Formula; Symmetry; expt.; Functional; Result
LiCl (lithium chloride); #186; "LiCl (Fm-3m): cohesive energy 165.2 kcal/mol; LiCl (rock salt, Fm-3m): density 2.068 g/cm³ (295 K, X-ray density)"; r2SCAN meta-GGA; "mass density 1.72 g/cc; signed distance to the hull of all other phases (positive above) -2016 meV atom⁻¹; energy of cohesion 3.51 eV/atom"
Co5Si2; R-3m; -; DFT (PBE); "mass density 7.68 g/cc; signed distance to the hull of all other phases (positive above) 94 meV atom⁻¹; energy of cohesion 5.17 eV/atom; electronic density of states at the Fermi level N(EF) 0.89 per eV per atom"